Simulation summary

When gaseous GaI2 (name: gallium diiodide) is calculated with B2GP-PLYP-D3(BJ)//ωB97X-D3(BJ) (remark: not checked against measurements; probably a little low, as the bonds to iodine come out too short), the VEA is 2.36 eV and the anion vertical detachment energy is 3.40 eV. When the gas-phase reaction WF5(NH2) → WF5 + NH2 is calculated with a collision-limit estimate on PBE0-D3(BJ) (remark: not checked against measurements), the maximum possible log10 k∞ at 200 °C, k∞ in s⁻¹ is -16.6, the maximum possible log10 k∞ at 300 °C, k∞ in s⁻¹ is -10.4 and the maximum possible log10 k∞ at 400 °C, k∞ in s⁻¹ is -6.0. We ran r2SCAN+rVV10 on a full inhibitor layer of ethanol (bound by EtOH → C2H5O* + ½ H2) on clean (111) surface of platinum (1.67 nm² cell, 4.2 molecules per nm²) and found that its largest opening diameter after removal of the most weakly bound molecule is 3.1 angstrom, its van der Waals surface coverage is 0.84, its maximum pinhole diameter is 1.6 angstrom and its average elevation of the molecules' outermost atoms above the surface is 4.1 angstrom. We ran binary-encounter-Bethe (BEB) theory on Hartree-Fock orbitals with an ωB97M-V threshold on gaseous styrene (remark: not checked against measurements) and found that its Maxwellian EII rate coefficient at kT_e = 2 eV is 6.7e-16 m³/s, its Maxwellian EII rate coefficient at kT_e = 3 eV is 4.4e-15 m³/s, its Maxwellian EII rate coefficient at kT_e = 5 eV is 2.5e-14 m³/s and its Maxwellian EII rate coefficient at kT_e = 10 eV is 1.2e-13 m³/s. When the bond scission of adsorbed CH₂C that gives CHC* and H* on rhodium (111) is calculated with optB88-vdW//rev-vdW-DF2 (remark: not checked against measurements), the ΔE_rxn (species adsorbed separately) is 0.46 eV. When a Zn atom (bonded to 4 O; 3.05 Å from the defect) at interstitial H (charge -1; as H on metal; nearest metals Zn at 1.8 Å, In at 1.8 Å, Ga at 2.6 Å, Zn at 2.9 Å and Zn at 3.0 Å) in amorphous mixed oxide of indium, gallium and zinc in the atomic proportions 1:3:2 is calculated with r²SCAN (remark: such values missed their lab check; a learned potential made the glass; usually not the lowest form at this charge), the ⁶⁷Zn quadrupolar coupling constant C_Q is 31.1 MHz and the electric field gradient asymmetry parameter is 0.39. When a hydroxyl's O at interstitial H (charge -1; with two electrons trapped on metals) in amorphous In-Ga-Zn oxide (In:Ga:Zn = 1:1:4) is calculated with r²SCAN (remark: such values missed their lab check; a learned potential made the glass; most sites may ionize in a larger cell; some sites aren't minima in HSE06; some sites include a lasting rearrangement of the glass; most sites are probably less stable than at charge +1), the absolute value of C_Q(¹⁷O), averaged over 16 sites is 5.33 MHz, the lower end of the range of ¹⁷O C_Q magnitudes across 16 sites is 3.46 MHz, the ¹⁷O NMR quadrupolar coupling magnitude abs(C_Q), highest of 16 sites is 6.74 MHz and the 1σ spread in the magnitude of C_Q(¹⁷O) across 16 sites is 0.88 MHz. We ran transition-state theory on optB88-vdW//r2SCAN+rVV10 on the reaction O-H* + SiHCl3 → O-SiCl3* + H2 on methylated amorphous SiO₂ with 2.8 Si-CH₃/nm² and 1.4 OH/nm² (model of SiOCH) (1.45 nm² cell, gas at 10 Pa) (remark: r2SCAN+rVV10 missed its lab check on sticking probabilities; one patch of a glass that a learned potential made; the slab may have a lower form; with estimated vibrations) and found that its log10 of the surface reaction rate constant relative to the adsorbed state, k in s⁻¹, T = 250 °C is -3.8. We ran r2SCAN+rVV10 on antipolar Hf₀.₅Zr₀.₅O₂ (orthorhombic, Pbca, No. 61) with cation-site occupancies of 12.5% Al and 6.25% Ce and a compensating O-site vacancy fraction of 3.12% (stress-free, one quasi-random Hf13Zr13Al4Ce2O62 cell) and found that its Al effective coordination number is 5.1, its mean bond length at Al sites is 1.916 angstrom, its Hf effective coordination number is 6.7, its mean bond length at Hf sites is 2.130 angstrom, its Zr effective coordination number is 6.6 and its mean bond length at Zr sites is 2.138 angstrom. We ran a collision-limit estimate on CCSD(T)//PBE0-D3(BJ) on the gas-phase reaction TeMe(SiH3) → TeMe + SiH3 (remark: not checked against measurements; spin-orbit coupling is treated only roughly) and found that its maximum possible log10 k∞ at 200 °C, k∞ in s⁻¹ is -10.7, its maximum possible log10 k∞ at 300 °C, k∞ in s⁻¹ is -5.8 and its maximum possible log10 k∞ at 400 °C, k∞ in s⁻¹ is -2.4. We ran r2SCAN+rVV10 on rescaled r2SCAN geometries on O trapped at a vacancy of Ti in TiAl3 (I4/mmm) (O next to 3 Al and 1 Ti, including the vacancy's formation, O taken from H2O with release of H2, removed Ti referred to the pure element) (remark: not checked against measurements) and found that its E_sol (no ZPE) is 1.85 eV and its heat of solution with the ZPE correction calculated in r2SCAN is 1.62 eV. We ran HSE06 ΔSCF on an O atom (bonded to 4 In at 2.15 to 2.22 Å; 4.2 Å from the defect's centre; 2.7 Å into the bixbyite In2O3 from the interface) at an O vacancy with added 2 F (charge 0; 0.8 Å into the amorphous Al2O3 from the interface) in a stack of amorphous Al₂O₃ on the (001) surface of bixbyite In₂O₃ (remark: atoms' shifts narrowly missed their lab check; one small model of the interface; includes a wider rearrangement of the stack) and found that its ΔEB(O 1s) relative to the same atom in the defect-free system is 0.43 eV. When a free pair of neutral zinc and zirconium atoms (lowest electronic state found, head-on collision, by centre-of-mass energy) is calculated with scalar-relativistic ωB97M-V (remark: not checked against measurements), the minimum internuclear distance at a collision energy of 1000 eV is 0.608 angstrom and the minimum internuclear distance at a collision energy of 3000 eV is 0.4273 angstrom. We ran B3LYP-D4/C-PCM on the first intermediate in the aqueous cleavage of the Si-O bond of SiF3-OPO(OH)2 (a cluster model of phosphosilicate glass) by HF2⁻ (3 further explicit waters, etchant at 1 mol/L, associative path; at this point: adduct) and found that its Si-O bond distance (bond to the leaving group) is 1.644 angstrom. When an m-HfO₂ (010) slab in vacuum (P21/c, 6 cation layers) (with 1 × (O added as a peroxide) on each face per 26 Å² cell) is calculated with HSE06 on r2SCAN+rVV10 geometries (remark: not checked against measurements), the surface energy per unit area (mean of both faces, relative to the crystal and free O2 at 0 K) is 1.51 J/m^2, the energy above the monoclinic bulk (space group P21/c), with O₂ referenced to the free molecule at 0 K is 414.6 meV per cation, the ΔE_rxn for bare film + O₂ → surface peroxide, per O added (negative if exothermic) is 0.134 eV, the magnitude of the vacuum-level step across the film is 0.00 eV and the ionization energy shift with respect to the bare film (referenced to the bulk band edge, average of both faces) is -0.08 eV. When interstitial N in zinc-blende GeSi (F-43m) (ordered model, charge -1, no free-carrier scattering, 1e20 defects/cm³) is calculated with PBEsol (partly with r2SCAN force constants) + T-matrix and Boltzmann transport (remark: the same calculation in r2SCAN missed its lab check on dopants that give free carriers; from a small supercell, whose images affect the defect strongly; the real, disordered material conducts heat much less well), the κ_lat at 300 K with defect-induced IFC changes alone (defect mass set to zero) is 40.1 W m⁻¹ K⁻¹. We ran B2GP-PLYP-D3(BJ)//ωB97X-D3(BJ) on the gas-phase dissociation SiH2(NMe2) → SiH(NMe2) + H (remark: not checked against measurements) and found that its bond cleavage energy at 0 K is 2.13 eV. When Bi on Si's site next to interstitial C in diamond cubic Si (Fd-3m) (charge +1, Cs symmetry, local vibrational mode: the highest of 3) is calculated with r²SCAN, the harmonic vibrational frequency is 995 1/cm, the harmonic vibrational frequency (64-site supercell, single k-point) is 1021 1/cm and the harmonic vibrational wavenumber after ¹²C → ¹³C isotopic substitution of the defect's C is 963 1/cm. We ran optB88-vdW//rev-vdW-DF2 on NH₃ on Ru(0001) with 5.9 preadsorbed N atoms per nm² (1.02 nm² cell) (remark: the same calculation in rev-vdW-DF2 missed its lab check on clean surfaces) and found that its adsorption energy, with more negative values meaning stronger binding is -1.54 eV and its ΔΔE_ads vs. clean surface (positive = weaker binding) is -0.37 eV. When an In atom (bonded to 5 O; 3.53 Å from the defect) at interstitial H (charge -1; as a hydroxyl; nearest metals In at 2.6 Å, Ga at 2.6 Å, Ga at 3.1 Å, In at 3.3 Å and Ga at 3.4 Å) in low-density non-crystalline InGaZnO₄ (mass density 5.53 g/cm³) is calculated with LAK on r2SCAN geometries (remark: such values missed their lab check, which had only other elements; a learned potential made the glass; metals trap two of the electrons, and in HSE06 such forms are almost never as stable as charge +1), the ¹¹⁵In quadrupole coupling C_Q (eQV_zz/h) is 230 MHz. We ran RPBE on the Σ37 (610)[001] symmetric tilt grain boundary in rock-salt TiN (remark: not checked against measurements) and found that its grain boundary energy is 1.655 J/m^2. When gaseous RuHF (name: fluorohydridoruthenium) is calculated with PBE0-D3(BJ)//ωB97X-D3(BJ) (remark: not checked against measurements; a ground state's spin is unsure), the first vertical ionization energy is 9.91 eV, the first adiabatic ionization energy is 8.91 eV, the VEA is 1.66 eV and the adiabatic electron affinity is 1.75 eV. We ran scalar-relativistic MP2 on a free pair of neutral potassium and tellurium atoms (lowest electronic state found, head-on collision, by centre-of-mass energy) (remark: not checked against measurements) and found that its minimum internuclear distance at a collision energy of 1 eV is 2.205 angstrom, its minimum internuclear distance at a collision energy of 3 eV is 2.056 angstrom, its minimum internuclear distance at a collision energy of 10 eV is 1.780 angstrom, its minimum internuclear distance at a collision energy of 30 eV is 1.474 angstrom, its minimum internuclear distance at a collision energy of 100 eV is 1.155 angstrom and its minimum internuclear distance at a collision energy of 300 eV is 0.861 angstrom. We ran r2SCAN-D4//ωB97X-D3(BJ) on gaseous Rh(EtCp) (name: (ethylcyclopentadienyl)rhodium) (remark: the singlet is spin-contaminated, so the true gap is probably about twice this) and found that its singlet–triplet electronic energy gap (ES − ET) is 0.23 eV.